First-principles data

formula & space group & method & result \\
\hline
K$_3$Lu$_3$Se$_2$S$_4$ & C2/m & HSE06 & calculated band gap 3.25 eV \\
HfTaGe & Fmmm & MACE-MPA-0 (machine-learned potential) & arithmetic mean of the Voigt and Reuss shear moduli 72.10 GPa; modulus of elasticity (Hill average) 190.1 GPa; Poisson's ratio ν$_H$ in the Hill approximation 0.319; speed of sound (longitudinal, polycrystalline) 4.497 km s⁻¹; polycrystalline transverse sound velocity 2.321 km s⁻¹; elastic Debye temperature θ$_D$ 295.9 K \\